Formula, System, Functional, Remark, Result
bare Au(111), "ordered monolayer of the phosphonic acid C10H6F17O3P (R-PO(OH)2 → RPO3H* + ½ H2, R = 1H,1H,2H,2H-perfluorodecyl), 3.43 molecules per nm², 1 per cell", optB88-vdW on rev-vdW-DF2 geometries, this kind of calculation missed its lab check; such changes were mostly too negative; noisy by about 0.05 eV; without the herringbone reconstruction, change in work function on coating 0.90 eV
gas-phase ligand exchange Cu(acac)2 + AlCl3 → Cu(acac)Cl + Al(acac)Cl2, acac: acetylacetonate, r2SCAN-D4//ωB97X-D3(BJ), not checked against measurements, reaction enthalpy at 298 K -121.3 kJ/mol
an antiparallel bilayer of GaSe-type AlS on H-MoTe2 in AbA BaaB stacking, "sites lettered from the bottom, anions in capitals, strained to a common lattice", DFT (LDA), not checked against measurements, valence band maximum relative to the vacuum above -5.157 eV; conduction band minimum relative to the vacuum above -4.441 eV
the gas-phase dissociative electron attachment e⁻ + MoCp(OMe) → MoCp + OCH3⁻, -, r2SCAN-D4//ωB97X-D3(BJ), not checked against measurements, thermochemical threshold energy at 0 K 3.31 eV
amorphous indium gallium zinc oxide with an atomic ratio of In:Ga:Zn = 10:1:1, "In atom (bonded to 6 O; 2.83 Å from the defect) at interstitial H (charge -1; as a hydroxyl; nearest metals In at 2.6 Å, In at 2.7 Å, In at 2.7 Å, In at 2.8 Å and In at 2.9 Å)", DFT-r2SCAN, "not checked against measurements; a learned potential made the glass; it may ionize in a larger cell; metals trap two of the electrons, and in HSE06 such forms are almost never as stable as charge +1; without the cell's charged background, about 0.2 eV higher per unit of positive charge; with the core hole its sign may differ", initial-state In 1s binding-energy shift (relative to its element's mean in the defect-free film) -0.32 eV; initial-state In 1s binding-energy shift (relative to the same atom without the defect) -0.30 eV
HCOOH* → CHOH* + O* on Rh(111) precovered with 3.0 CH₂CHCH₂/nm², 1.01 nm² of surface per periodic cell, r2SCAN+rVV10//rev-vdW-DF2, not checked against measurements; the slab's lower magnetic state isn't used, reaction energy (each species adsorbed separately) 0.02 eV
Ag(111) (clean surface), "ordered monolayer of the phosphonic acid C8H19O3P (R-PO(OH)2 → RPO3H* + ½ H2, R = octyl), molecular coverage 3.97 nm⁻², 2 per periodic cell", rev-vdW-DF2, this kind of calculation missed its lab check, "monolayer thickness (from the uncoated surface's top atom to the molecules', not counting H) 10.3 Å"
polar orthorhombic (Pca21) HfO2 with Ce on 6.25% of the cation sites, "clamped to the polar phase's (111) plane at -3% biaxial strain, in its own lowest orientation, one quasi-random Hf30Ce2O64 cell", r2SCAN+rVV10, not checked against measurements, energy relative to the polar Pca21 film -0.8 meV per formula unit
the gas-phase reaction Pt(CO)3(SMe2) → Pt(CO)2(SMe2) + CO, -, a collision-limit estimate on ωB97M-V//PBE0-D3(BJ), not checked against measurements; at the collision or kT/h limit, log10 of an upper bound on the high-pressure rate constant in s⁻¹ (400 °C) 13.1
gaseous GaBr3(OMe2), name: tribromo(dimethyl ether)gallium, PBE0-D3(BJ)//ωB97X-D3(BJ), not checked against measurements, vertical ionization energy 9.66 eV; adiabatic ionization energy 9.26 eV; adiabatic electron affinity (the anion is in loosely held pieces) 1.39 eV; anion vertical detachment energy (the anion is in loosely held pieces) 3.35 eV
gaseous AlMe3(CO), name: carbonyltrimethylaluminium, ωB97M-V//ωB97X-D3(BJ), -, C 2p share of the orbital emptied by vertical ionization 77 %; Al 3p share of the orbital emptied by vertical ionization 9 %; H 1s share of the orbital emptied by vertical ionization 6 %; C 2s share of the orbital emptied by vertical ionization 5 %; root-mean-square radius of the orbital emptied by vertical ionization 1.9 Å
gas-phase reaction SeMe(NCO) → SeMe + NCO, -, a collision-limit estimate on CCSD(T)//PBE0-D3(BJ), not checked against measurements, log10 of an upper bound on the high-pressure rate constant in s⁻¹ (200 °C) -10.1; log10 of an upper bound on the high-pressure rate constant in s⁻¹ (300 °C) -5.2; log10 of an upper bound on the high-pressure rate constant in s⁻¹ (400 °C) -1.8